{"compound": "α-cristobalite SiO2(101) slab bearing 4.9 single silanols (≡Si-OH) per square nanometer of surface", "system": "band of the Hf-Cl stretch of Cl bonded to Hf (2 modes per cell) at the reacting site after the step O-HfCl3* + H2O2 → O-HfCl2(OOH)* + HCl (earlier: HfCl4 binds at O-H and loses Cl as HCl), cell area 1.6 nm²", "method": "r2SCAN+rVV10", "remark": "the product may have lower forms", "mean length of the stretching bonds [Å]": 2.369, "Cartesian force constant between the bond's two atoms (along the bond) [eV/Å²]": 11.7}